monoclinic CdMg2Te3 (Cc) by r²SCAN+rVV10 with HSE06 band edges => p-type limit of E_F − E_V 0.19 eV, n-type doping limit below the CBM 0.19 eV
tetragonal Ba3GeO5(101) surface (P4/ncc), terminated by half a layer of O, with O, O, Ba2O, O, Ba2Ge2, O, Ba2O, O, O, 2 O and O beneath by r2SCAN meta-GGA => vertical relaxation of surface oxygen (negative towards the centre of the slab) -0.55 Å
monoclinic Sr2SnO8H8(100) surface (P2_1/c), terminated by H (out of OH), with O, H, O (out of OH) and Sr beneath, from the bulk band edges by r2SCAN meta-GGA => E_vac − E_VBM 6.44 eV
4H-silicon carbide, aluminum-oxygen pair (Al_Si–O_i) by HSE06 hybrid DFT => E_bind (p-type limit, E_F = E_v, isolated defects minus complex) 1.40 eV, E_bind (E_F = E_v + E_g/2, isolated defects minus complex) 0.19 eV, E_bind (n-type limit, E_F = E_c, isolated defects minus complex) -0.69 eV, E_bind (neutral defects, isolated defects minus complex) 1.46 eV
tetragonal Al8Cu4U(110) surface (I4/mmm), terminated by half a layer of Cu, with 2 Al beneath by r2SCAN meta-GGA => vertical relaxation of surface copper (negative towards the centre of the slab) -0.36 Å
tetragonal La10S19(101) surface (P4_2/n), terminated by S (out of LaS), with half a layer of S, La (out of LaS) and LaS beneath, from the bulk band edges by HSE06 hybrid DFT => E_vac − E_VBM 5.27 eV
tetragonal CuLi2NaBr4 (I-42m) by r²SCAN+rVV10 with HSE06 band edges (remark: only lower bounds) => p-type limit of E_F − E_V -0.05 eV, n-type doping limit below the CBM 2.64 eV
SrZr(PO4)2 (P-1), interstitial Zr, in the growth that favours it most by r²SCAN with HSE06 band edges => defect formation energy at mid-gap 3.31 eV